| Crystal | Case | Method | Transition-state Bader charge of the reacting Co atom [e] | Transition-state Bader charge of the reacting C atom [e] | Transition-state Bader charge of the reacting H atom [e] |
|---|---|---|---|---|---|
| clean Co(0001) surface | reaction Ru(chd)(CO)3 → C9H7O3Ru* + H* (by C-H scission; Ru(chd)(CO)3 = tricarbonyl(1,3-cyclohexadiene)ruthenium), A = 0.84 nm² per cell | r²SCAN+rVV10 | 0.13 | -0.10 | -0.13 |